According to r²SCAN+rVV10, K$_2$SeBr$_6$ (Fm$\bar{3}$m) has a bulk modulus K of 19 GPa. Experimentally, it has a bulk modulus of 16.7 GPa.
At the DFT (PBEsol) level, SnTe$_5$ (P2/m) shows a bulk modulus K of 45 GPa.
According to DFT (r2SCAN), GaCd$_2$CuTe$_4$ (I$\bar{4}$2m) has a bulk modulus K of 46 GPa.
According to r²SCAN+rVV10, rhombohedral RbSrCl3 (No. 148) has a bulk modulus K of 18 GPa.
At the r²SCAN+rVV10 level, Al2SbAs (I-42d) shows a bulk modulus K of 66 GPa.
At the DFT (r2SCAN) level, V6W3Mo (P21/m) shows a bulk modulus K of 221 GPa.
According to DFT (r2SCAN), Co$_{17}$Zr$_2$ (R$\bar{3}$m) has a bulk modulus K of 190 GPa.
According to DFT (r2SCAN), Sr$_3$GeBr$_2$ (C2/m) has a bulk modulus K of 24 GPa.
According to DFT (r2SCAN), half-Heusler CoNbSb (F$\bar{4}$3m) has a bulk modulus K of 168 GPa.
According to DFT (r2SCAN), B2 ScMg (Pm-3m) has a bulk modulus K of 52 GPa.
At the DFT (r2SCAN) level, NaPb2S3 (Immm) shows a bulk modulus K of 49 GPa.
According to r²SCAN+rVV10, AlMgLiF$_6$ (P321) has a bulk modulus K of 90 GPa.